DFT results

## amorphous In-Ga oxide (In:Ga = 2:1), O atom (bonded to 3 In and 1 Ga; 2.79 Å from the defect) at interstitial H (charge -1; as a hydroxyl; nearest metals Ga at 2.4 Å, In at 2.6 Å, In at 2.6 Å, Ga at 2.8 Å and In at 2.9 Å)
r2SCAN results
remark: such values missed their lab check; a learned potential made the glass; metals trap two of the electrons, and in HSE06 such forms are almost never as stable as charge +1; the sign means little, as η is near 1
quadrupole coupling C_Q of ¹⁷O: 2.87 MHz
field-gradient asymmetry η: 0.95